Simulation summary

| compound | space group | case | functional | remark | result |
|---|---|---|---|---|---|
| MnFeAl | P63/mmc | (11-20) surface | DFT (r2SCAN) | perhaps lowered by a distortion | E_surf 1.9 J/m2 |
| ZrCuGa (101̄3) surface | P6₃/mmc | - | DFT (r2SCAN) | - | E_surf 1.7 J/m2 |
| RbKSiO3 | C2/m | - | diffusion Monte Carlo on cohesion (with LDA's fixed nodes, against r²SCAN) | - | DMC correction to E_coh -0.03 eV per atom |
| K2Mg3H8 | Cmmm | - | DFT (r2SCAN) | - | net magnetic moment μ 0.0 μB per atom |